Calculations on tetragonal RbSn2PCl6 (P4/mmm, tetragonal) with SCAN yield a DOS within ~0.2 eV of EF of 1.407 states/eV per atom.

Calculations on tetragonal Zr2TiMoN4 (I-4m2, tetragonal) with LDA (remark: doubtful: it includes the strain energy of another functional's geometry) yield a ΔEf of -1.8 eV/atom.

Calculations on rhombohedral RuCo2Ni2Si10 (R3m, rhombohedral) with PET-OMat-S (machine-learned potential) yield a compression modulus of 150 GPa.

Calculations on LaScRu2O6 (R3) with MACE-MPA-0 (machine-learned potential) yield a ΔEf of -2.2 eV/atom.

Calculations on hexagonal LaSb2As3 (P-6m2, hexagonal) ((10-10)-plane biaxial strain: +0.75%) with r2SCAN (remark: doubtful) yield a DOS within ~0.2 eV of EF of 0.289 states/eV per atom.

Calculations on monoclinic CaCd2ZnO4 (Pm, monoclinic) with SevenNet-0 (machine-learned potential) yield an isotropic shear modulus μ (Hill approximation) of 20.82 GPa and a Hill Young's modulus EH of 57.89 GPa.

Calculations on hexagonal AlB2 (P6/mmm, hexagonal) ((10-10)-plane biaxial strain: +2.25%) with LDA yield a lowest ω_opt(Γ) (< 0 if imaginary) of 253.2 cm^-1.

Calculations on tetragonal PtFe3 (P4/mmm, tetragonal) with PBEsol yield a mass per unit volume of 12.17 g/cm3, an average nearest-neighbor distance of 2.482 angstrom, a lattice parameter a of 2.871 angstrom, a lattice constant c of 6.002 angstrom and an average distance from the Pt site to its 8 nearest neighbors of 2.617 angstrom.

Calculations on monoclinic WMoS3Se (Cm, monoclinic) ((100)-plane biaxial strain: -0.75%) with r2SCAN+D3(BJ) yield a harmonic mean of the directional hole effective masses of 0.796 m₀, a strain energy Es of 1.957 meV/atom and a direction-averaged in-plane stress σip (positive for tension) of -2.152 GPa.

With MACE-MPA-0 (machine-learned potential), we obtain for rhombohedral Na2Hf3Cl8 (R3m, rhombohedral) a mean atomic volume of 24 Å3/atom.

Calculations on NiAl3 (R-3m) (+1.5% biaxial strain in the (0001) plane) with EAM (force field) yield a strain energy Es of 3.310 meV/atom and a direction-averaged in-plane stress σip (positive for tension) of 2.339 GPa.

Calculations on orthorhombic AgNSe2 (Imm2, orthorhombic) with r2SCAN+D3(BJ) yield a mass per unit volume of 5.817 g/cm3, an average nearest-neighbor distance of 1.891 angstrom, a lattice parameter a of 2.936 angstrom, a b lattice parameter of 10.21 angstrom, a lattice constant c of 5.329 angstrom and a Se-site bond distance averaged over the first neighbor shell of 1.817 angstrom.